Calculated properties

Within PET-OMat-S (machine-learned potential), V₂RhC (R3̄m) is found to have an arithmetic mean of the Voigt and Reuss shear moduli of 115.2 GPa, a Hill-averaged Young's modulus of 296.1 GPa, an elastic constant C11 of 419.3 GPa, an elastic constant C12 of 111.3 GPa, an elastic constant C13 of 144.9 GPa and an elastic constant C33 of 425.4 GPa.